Computed values

r²SCAN predicts that CeSiO(130) surface (space group No. 63) has an adsorption energy of intact NH₃ (r²SCAN) of -0.86 eV.
the study of adsorption in HSE06+D4 (starting from r2SCAN+rVV10's structures) gives YMoB₄(110) surface (space group No. 55) (slab: large) a ΔE_ads of H (HSE06-D4) of -1.60 eV.
r²SCAN predicts that LaPd₂Ge(101) surface (space group No. 62) has a work function Φ of 2.90 eV.
r2SCAN+rVV10 predicts that LaOs₂As₂ (space group No. 129) (spin polarisation off) has an atomic volume of 18.4 Å³ per atom.
r2SCAN+U gives a neutral vacancy on the O sublattice (V_O) in MgNiGe₂O₆ (space group No. 146) a net magnetic moment of the vacancy supercell relative to the pristine supercell of 0.00 μ_B.
RPBE predicts that Ni₃PtGe₄(012) surface (space group No. 11) (remark: on (012), O next to Ge, H to Pt) has an activation barrier Ea for dissociating gaseous H₂O on the surface, calculated with the RPBE functional of 0.65 eV, a RPBE activation energy for H₂O* dissociation of 0.72 eV and a DFT-RPBE transition state energy for dissociative chemisorption of H₂O of 0.648 eV.
r2SCAN+rVV10 gives In(SH)S (space group No. 31) a shear modulus of 25 GPa and a modulus of elasticity of 66 GPa.
PBE0 gives SrMnHf₇O₁₆ (space group No. 1) (remark: the magnetic order is undecided) a largest site-resolved magnetic moment of 4.31 μ_B, a magnetization of 0.19 T and an energy gain of the FM state over the most stable alternative spin configuration of 0.0 meV per magnetic atom.
r²SCAN predicts that Y₆Mg₅Sn (space group No. 65) has a crystal density of 3.94 g/cm^3, a ΔE vs. competing phases of 25 meV per atom, a crystal binding energy relative to isolated atoms of 3.30 eV per atom and an electronic DOS g(EF) of 0.88 per eV per atom.
r2SCAN+rVV10 predicts that CoGa₁₅Bi₈P₈(203̄) surface (space group No. 5) has an E_surf of 0.72 J/m^2.
r²SCAN gives Nd₂InTe (space group No. 166) (elements: metals) a formation energy E_f of the most favorable swap defect between two different elements of 0.50 eV.
r2SCAN+rVV10 gives HfTeS (space group No. 156) a shear modulus of 22 GPa and a modulus of elasticity of 54 GPa.
r²SCAN predicts that a neutral Mg vacancy in MgCdSe2 (space group P-4m2) has a net magnetic moment of the vacancy supercell relative to the pristine supercell of 0.00 μ_B.
derived from HSE06, and from the study of self-trapping (r2SCAN+rVV10, with the carrier's self-interaction removed), with any spin-orbit correction gives Tl₃(CO₃)F (space group No. 176) a calculated separation of the self-trapped hole level from the CBM (any SOC correction included in the gap) of 1.26 eV.
r²SCAN gives KPt2In3 (space group C2/m) a crystal density of 9.10 g/cm^3, a ΔE vs. competing phases of 75 meV per atom, a crystal binding energy relative to isolated atoms of 3.69 eV per atom and an electronic DOS g(EF) of 0.43 per eV per atom.
PET-MAD, on structures that it relaxed and DFT didn't gives the (101) surface of ZrTi2Ga4 (space group I4/mmm) (remark: on (101), next to Ga, Ti and Zr) a dissociative adsorption energy of N₂ with fragments on neighboring sites, relaxed and evaluated with a machine-learned potential of -2.19 eV.